First-principles data

With r2SCAN, we obtain for RhAg5Au3 [Imm2, no. 44] a ΔEf of 0.0 eV/atom.
Calculations on the (010) surface of Fe2PtNi4 [Cm] (3.9 Å film) with r2SCAN yield a net magnetization of 1.4 μB/atom.